B4 zinc(II) oxide, oxygen vacancy complexed with nitrogen substituting for oxygen (VO–NO), charge +2, spin 1/2, about Cs symmetry, nucleus: O with 4 Zn at 1.89 to 2.01 Å, 3.24 Å from the atom with the most spin, mean of 2 alike by PBEsol on HSE06 geometries → isotropic ¹⁷O HFCC -0.03 MHz, A$_{dip}$(¹⁷O) (A∥ = A$_{iso}$ + 2A_dip) -3.44 MHz, eQV_zz/h at the ¹⁷O nucleus -1.07 MHz, N↑ − N↓ in the atom's Voronoi cell 0.018 electrons